Calculations on orthorhombic BaBr₂ (100) with a pyrochlore Gd₂Ti₂O₇ (100) overlayer with r²SCAN+rVV10 with HSE06 band edges (remark: 4f levels left out) yield an Ev(Gd₂Ti₂O₇) - Ev(BaBr₂) of 0.55 eV and an Ec(Gd₂Ti₂O₇) - Ec(BaBr₂) of -0.15 eV.
With r²SCAN+rVV10 with HSE06 band edges, we obtain for rhombohedral AlF₃ (0001) with a cubic SiC₂N₄ (111) overlayer an Ev(SiC₂N₄) - Ev(AlF₃) of 5.91 eV and an Ec(SiC₂N₄) - Ec(AlF₃) of 0.72 eV.
With r²SCAN+rVV10 with dielectric-dependent hybrid r²SCAN band edges, we obtain for cubic CuI (110) with a cubic GaSb (110) overlayer (remark: not checked against measurements) an Ev(GaSb) - Ev(CuI) of 1.08 eV and an Ec(GaSb) - Ec(CuI) of -1.28 eV.
With r²SCAN+rVV10 with HSE06 band edges, we obtain for 4H SiC(11-20) on I4/mmm Ba4As2O(001) an Ev(SiC) - Ev(Ba₄As₂O) of -0.80 eV and an Ec(SiC) - Ec(Ba₄As₂O) of 1.20 eV.
Calculations on tetragonal CdSnAs₂ (100) with a chalcopyrite MgGeAs₂ (001) overlayer with r²SCAN+rVV10 with dielectric-dependent hybrid r²SCAN band edges (remark: not checked against measurements) yield an Ev(MgGeAs₂) - Ev(CdSnAs₂) of -0.36 eV and an Ec(MgGeAs₂) - Ec(CdSnAs₂) of 1.14 eV.
Calculations on I41/a SrAu2O4(112) on P-4m2 InGaSb2(100) [zincblende (110)] with r²SCAN+rVV10 with HSE06 band edges yield an Ev(SrAu₂O₄) - Ev(InGaSb₂) of -2.33 eV and an Ec(SrAu₂O₄) - Ec(InGaSb₂) of 0.68 eV.
Calculations on P-4m2 Ga2AsP(100) [zincblende (110)] on I-42d ZnSiAs2(110) with r²SCAN+rVV10 with dielectric-dependent hybrid r²SCAN band edges (remark: not checked against measurements) yield an Ev(Ga₂AsP) - Ev(ZnSiAs₂) of -0.06 eV and an Ec(Ga₂AsP) - Ec(ZnSiAs₂) of 0.01 eV.
Calculations on Pmc21 AlInN2(010) [wurtzite (10-10)] on P63/mmc WS2(0001) with r²SCAN+rVV10 with HSE06 band edges yield an Ev(AlInN₂) - Ev(WS₂) of -0.31 eV and an Ec(AlInN₂) - Ec(WS₂) of 0.71 eV.